First-principles data

## Ni3Si (Pm-3m), interstitial Zn
RPBE on r²SCAN geometries results
remark: not checked against measurements; it pushes an atom of Ni off its site
dissolution energy of Zn, referenced to bulk Zn: 3.42 eV

## added Li atom in a-TiN, relaxation started from the biggest holes in the network, averaged over sites
r2SCAN results
remark: not checked against measurements; a learned potential made the glass; the glass settled further at some sites; an estimate, as the glass settled further at some sites
E$_{sol}$ (ref. bulk Li): -0.42 eV